Simulation summary

Q: What does HSE06 on r²SCAN geometries give for an O vacancy holding one H (charge 0; as H on metal; the missing O was bonded to 2 In and 1 Ga; nearest metals Ga at 1.7 Å, In at 2.3 Å, In at 3.3 Å, Ga at 3.5 Å and Zn at 3.7 Å) in non-crystalline InGaZnO4 formed by cooling at 270 kelvin per picosecond (remark: not checked against measurements; a learned potential made the glass; this form is never the stable one in HSE06)?
A: The standard deviation σ of the entire In, Ga and H hyperfine pattern in ESR is 767.2 mT, the second-moment width √M_2 of the full In, Ga and H ESR hyperfine envelope omitting the nucleus with the largest share of M_2 is 9.3 mT and the spin PR (fraction of the ~170-atom supercell) is 0.020.